Q: What does r2SCAN meta-GGA give for GaPd14Sc (P4/mmm)?
A: The unscreened plasma energy of free electrons is 4.25 eV, the least unscreened plasma energy over polarisations is 3.79 eV, the plasmonic quality −ε1/ε2 at 633 nm is 0.51, the sunlight absorbed by an opaque piece is 32 %, the daylight through a 10 nm film is 24 % and the width of hyperbolic range is 0.00 eV.

Task: estimate the r2SCAN meta-GGA result for Ga5Yb (I4/mmm).
Answer: unscreened plasma energy of free electrons 4.58 eV, least unscreened plasma energy over polarisations 2.49 eV, lowest plasmon 13.82 eV, plasmonic quality −ε1/ε2 at 633 nm 0.05, sunlight absorbed by an opaque piece 37 % and daylight through a 10 nm film 15 %

Task: estimate the r2SCAN meta-GGA result for Y2NiIrSi4 (Amm2).
Answer: unscreened plasma energy of free electrons 4.59 eV, least unscreened plasma energy over polarisations 2.62 eV, lowest plasmon 17.44 eV, sunlight absorbed by an opaque piece 43 %, daylight through a 10 nm film 29 % and width of hyperbolic range 0.00 eV

Task: estimate the r2SCAN meta-GGA result for Cu2Ca (C2/m).
Answer: unscreened plasma energy of free electrons 5.20 eV, least unscreened plasma energy over polarisations 3.89 eV, lowest plasmon 8.87 eV, plasmonic quality −ε1/ε2 at 633 nm 0.99, sunlight absorbed by an opaque piece 33 % and daylight through a 10 nm film 46 %